| formula | symmetry | case | measured | theory | workfunction [eV] |
|---|---|---|---|---|---|
| KAl3SnP4 | P3m1 | (11-20) surface | - | r2SCAN+rVV10 | 4.2 |
| CuNi5S4 | C2, #5 | (10-1) slab, spin polarization neglected | - | GGA-PBEsol | 5.2 |
| TiNbRu2 | Fm-3m, #225 | (331) slab | - | r²SCAN | 4.0 |
| hcp zirconium | - | (20-21) slab | Zr (P63/mmc): work function 4.21 eV (polycrystal, thermionic) | r2SCAN+D4 | 3.7 |